Computed values

cubic zinc sulfide, +4.5% shear, axes [001] and [110] by HSE06@PBE -> calculated smallest valence-to-conduction band gap at the same k-point 3.256 eV [lab value: unstrained ZnS (zinc blende, F-43m): band gap 3.7 eV]
calcite-type AlBO3 (R-3c) by HSE06@PBE -> calculated smallest valence-to-conduction band gap at the same k-point 8.112 eV
RbScS2 (R-3m) by optB88-vdW -> calculated smallest valence-to-conduction band gap at the same k-point 2.426 eV
NaPCO (R3m, no. 160) by DFT (LDA) -> calculated smallest valence-to-conduction band gap at the same k-point 2.832 eV